Computed values

| compound | symmetry | system | theory | magnetic moment [μ_B/atom] |
|---|---|---|---|---|
| CrLaKO3 | C2, no. 5 | +2.4% biaxial strain in the (001) plane, other dimensions held | HSE06 | 0.0 |